Simulation summary

Formula & Symmetry & System & Functional & Remark & ΔE_sub [eV] \\
\hline
2H-MoTe2 & P63/mmc & Bi-on-Mo substitution, substituted fraction x = 1/8 & rev-vdW-DF2 & doubtful: it includes the strain energy of another functional's geometry & 2.94 \\
Ge2Sc2SeTe4 & Cm & Sn-on-Sc substitution (next to 2 Se and 4 Te), substituted fraction x = 1/8 & r2SCAN meta-GGA & - & 3.18 \\
tetragonal SrC2 & I4/mmm & Y-on-Sr substitution, substituted fraction x = 1/8 & GGA-PBE & - & -0.16 \\
MoSiC2 & P63mc & Al-on-Si substitution, substituted fraction x = 1/8 & PET-OMat-S (machine-learned potential) & - & 0.34 \\
ordered AlSb0.5As0.5 & P-4m2 & Ge-on-As substitution, substituted fraction x = 1/8 & GGA-PBEsol & - & 1.36 \\
Co6TaTi & P4/mmm & Zr-on-Ta substitution, substituted fraction x = 1/4 & PET-OMAD-S (machine-learned potential) & - & 0.48 \\
Al2PSb & P-4m2 & Si substituting for Sb, 1 in 8 & SevenNet-l3i5 (machine-learned potential) & - & 0.65 \\
Al2Au2Th & Cmme & Cu-on-Au substitution (5-fold site), substituted fraction x = 1/12 & PET-MAD-S 1.6 (machine-learned potential) & - & 0.89 \\